{"compound": "AgBiTa4O12", "space_group": "P-1", "method": "HSE03", "theoretical band gap [eV]": 3.67}
{"compound": "Na₂TeO₃", "space_group": "Pma2, no. 28", "system": "[100] axis strained uniaxially by -0.75%", "method": "DFT (PBE)", "theoretical band gap [eV]": 2.52}